clean Mo(110) surface, adsorbed product of the step SiMe3(NMe2) → SiMe3* + NMe2*, coverage 0.89 per nm²
functional: r2SCAN on r2SCAN+rVV10 geometries
remark: the product may have lower forms
Φ_(surface+adsorbate): 3.56 eV

Ru(0001)-(2×2) with 0.25 ML of O in hcp sites, intact adsorbed EtI, coverage 0.99 per nm²
functional: r2SCAN on r2SCAN+rVV10 geometries
Φ_(surface+adsorbate): 4.24 eV